crystal & space group & case & theory & remark & surface energy per unit area [J m⁻²] \\
\hline
cubic SnSrF$_6$ & Fm-3m, #225 & (001) surface plane, d$_{slab}$ = 4.4 Å & DFT-LDA & doubtful: it includes the strain energy of another functional's geometry & 0.36 \\
tetragonal RuLaAsO & P4/nmm, #129 & (100) surface plane, d$_{slab}$ = 4.1 Å & r2SCAN meta-GGA & - & 1.35 \\
hexagonal MnGe (manganese monogermanide) & P6/mmm, #191 & (10-10) surface plane, d$_{slab}$ = 11.6 Å & r²SCAN+rVV10 & doubtful: it includes the strain energy of another functional's geometry & 1.55 \\
Rb2CdSnTe4 & I-42m & (100) surface, 8.8 Å film & HSE06 hybrid DFT & - & 0.15 \\
rhombohedral NiBaGe$_2$ & R-3m, #166 & (11-20) surface plane, d$_{slab}$ = 4.1 Å & DFT (PBEsol) & - & 0.88 \\
monoclinic Pt$_5$Ge & C2/m, #12 & (110) surface plane, d$_{slab}$ = 13.4 Å & PET-MAD-S 1.6 (machine-learned potential) & - & 1.53 \\
trigonal Hf$_3$Sc$_2$N$_4$ & P-3m1, #164 & (10-11) surface plane, d$_{slab}$ = 8.1 Å & DFT (PBEsol) & - & 2.40 \\
trigonal ZrHfSbAs & P-3m1, #164 & (11-20) surface plane, d$_{slab}$ = 3.9 Å & PET-MAD-S 1.6 (machine-learned potential) & - & 1.13 \\